* YB2C2 (space group P4/mbm): DFT-PBEsol phonon-limited resistivity along the most conductive direction at 300 K 14.58 μΩ·cm, resistivity anisotropy ρ_max/ρ_min 1.02, phonon-limited electrical resistivity at 77 K from the Ziman formula 1.00 μΩ·cm, phonon-limited temperature coefficient of resistivity α (300 K) 0.476 % per K, Drude scattering time τ at 300 K 12.3 fs, plasma frequency (PBEsol) 5.19 eV
* CsAlS2 (space group #15): hybrid DFT (HSE06) calculated E_gap 4.25 eV
* Hf2N2S (space group #71): strained cells' levels (r2SCAN, without spin-orbit coupling) conduction-band deformation potential 3.7 eV
* Ca5B3N6 (space group #229): r2SCAN+rVV10 net transport spin polarization along the majority-spin direction 0.00 %, root-mean-square Fermi speed ⟨v_F²⟩^(1/2) 2.25 10⁵ m/s, ω_p,min over all directions 1.95 eV, electron mean free path–resistivity product λρ_0 32.3 10⁻¹⁶ Ω m², ρλ figure of merit along the optimum axis 32.3 10⁻¹⁶ Ω m², resistivity–mean free path product along the least favorable axis 32.3 10⁻¹⁶ Ω m²